First-principles data

formula & space group & case & functional & ionization energy [eV] \\
\hline
ScYRb₂S₄(112̄0) surface & #164 & 3.9 Å film & r²SCAN+D3(BJ)-ATM & 5.4 \\
PtFr₂I₆ & - & (111)-oriented film, about 13 Å thick (on the ordered crystal's own axes) & mBEEF & 5.9 \\
Nb₂Mg₂O₇(110) surface & #12 & 15.5 Å film & r²SCAN+SOC & 7.5 \\
Sc3GaN4 & C2/m & (010) surface, 4.7 Å film & HSE12+SOC & 4.2 \\